Computed values

DFT (r2SCAN) run on LiCr2O4 (space group P21/c) finished: atomic volume = 9 Å3/atom